an O vacancy with added Cl near the interface of monoclinic HfO2(001) on amorphous SiO2, 0.7 Å into the monoclinic HfO2 from interface 1 by r²SCAN (remark: one site in one model; shallow levels aren't counted; the defect moves or rebonds away from this site) => stable charge q for EF at the VBM of monoclinic HfO₂ 1 e, stable q for EF = CBM of monoclinic HfO₂ 0.00 e